DFT results

| Formula | System | Method | Remark | Result |
|---|---|---|---|---|
| wurtzite-phase Al0.75Sc0.25N (0001) layer between two grounded Zr-terminated ZrN (111) contacts | 8-cation-layer film, minority cations ordered in zigzag chains, NaCl-type ZrN electrodes strained to the film's lattice, monodomain, sharp interfaces | r²SCAN+rVV10 | not checked against measurements; a band edge is near the Fermi level in r2SCAN+rVV10, so carriers may spill into the film | P_z(mid-film structure) − P_z(layered hexagonal) at zero field 121.7 μC/cm²; electric displacement field at the center of the film 125.0 μC/cm² |
| tetragonal (P4mm) PbTiO3(001) sandwiched between short-circuited Pt(001) electrodes | 21 cation planes thick, ending in TiO2, fcc Pt strained to fit the film, abrupt single-domain model | r²SCAN+rVV10 | not checked against measurements | zero-field polarization along the film normal for the mid-film geometry 87.9 μC/cm²; electric displacement field at the center of the film 87.2 μC/cm²; out-of-plane strain at the film centre with respect to bulk constrained to the same in-plane lattice -0.5 %; avg. out-of-plane polar cation–anion offset (bulk) 0.41 Å |
| ferroelectric Pca2_1 Hf0.5Zr0.5O2(111) film sandwiched between W-terminated WN(0001) electrodes under short-circuit conditions | film thickness 6 cation planes, chemically ordered alloy, NiAs-structured WN strained in-plane to match the film, atomically sharp interfaces, single-domain state, P measured from cubic fluorite | r²SCAN+rVV10 | not checked against measurements | normal component of the zero-field polarization for the geometry of the film's central layers, measured from centrosymmetric cubic fluorite 38.9 μC/cm²; electric displacement field at the center of the film 40.9 μC/cm²; out-of-plane strain at the film centre with respect to bulk constrained to the same in-plane lattice -0.2 %; avg. out-of-plane polar cation–anion offset (bulk) 0.17 Å |
| ferroelectric Pca2_1 Hf0.5Zr0.5O2(001) film sandwiched between Ti-terminated TiB2(0001) electrodes under short-circuit conditions | film thickness 8 cation planes, chemically ordered alloy, AlB2-structured TiB2 strained in-plane to match the film, atomically sharp interfaces, single-domain state, P measured from cubic fluorite | r²SCAN+rVV10 | not checked against measurements; a band edge is near the Fermi level in r2SCAN+rVV10, so carriers may spill into the film | normal component of the zero-field polarization for the geometry of the film's central layers, measured from centrosymmetric cubic fluorite 48.2 μC/cm²; electric displacement field at the center of the film 46.6 μC/cm² |